Computed values

r2SCAN meta-GGA run on a-InGaZnO4 model prepared by cooling at 270 K/ps, O atom (bonded to 2 In and 2 Zn at 1.92 to 2.21 Å), defect-free, quenched sample 3 (remark: such values missed their lab check; a learned potential made the glass) finished: quadrupole coupling C_Q of ¹⁷O = 3.66 MHz, field-gradient asymmetry η = 0.66